DFT results

Crystal; Symmetry; Theory; Remark; Net magnetic moment [μB per atom]
Pb2WO5; C2/c; DFT (r2SCAN); -; 0.00
Na3TbTl4; R3m; DFT (r2SCAN); 4f moments left out; 0.00
Ti3Ga; I4/mmm; DFT (r2SCAN); -; 0.00
ScRuP; P-62m; r²SCAN+rVV10; -; 0.00
SrPtIr2O6; Cmmm; DFT (r2SCAN); -; 0.00
Li2SrCu2P2; R-3m; r²SCAN+rVV10; -; 0.00
TlIBrF; P21/m; rev-vdW-DF2; -; 0.00
Pb2Pd5Se6; R-3m; DFT (r2SCAN); -; 0.00
Li2RhP2; Cmce; DFT (r2SCAN); -; 0.00
RbErO2; R-3m; DFT (r2SCAN); 4f moments left out; 0.00
Sr2CdSbP; Cmc21; r²SCAN+rVV10; -; 0.00
CsInSiF6; P3m1; r²SCAN+rVV10; -; 0.00
H20Si17O7F14; P1; r²SCAN+rVV10; -; 0.00
SrIn4; I4/m; DFT (PBEsol); -; 0.00
Li2LaAg; Cmcm; DFT (r2SCAN); -; 0.00
RbAg2CuTe2; C2/m; r²SCAN+rVV10; -; 0.00